DFT results

compound; space group; case; functional; remark; result
ZrMoSi; Pnma; +0.75% biaxial strain in the (001) plane; PBEsol; -; "N(E) within ~0.4 eV of EF 0.476 states/eV per atom; strain energy Es 2.021 meV atom⁻¹; ⟨σ∥⟩ (tension positive) 2.743 GPa"
monoclinic AlAs₃GaIn₄N₃; Cm, #8; -; PBEsol; -; N(E) within ~0.4 eV of EF 0.192 states/eV per atom
hexagonal Sb₂Sc₃Te; P6₃/mmc, #194; +2% uniaxial strain along [1-100]; r2SCAN-L; -; N(E) within ~0.4 eV of EF 0.464 states/eV per atom
cubic F₆MnTc; Fm-3m, #225; spins alternating (111) planes; WC; doubtful: a missing or small moment may come from starting with too little spin, or none; N(E) within ~0.4 eV of EF 1.033 states/eV per atom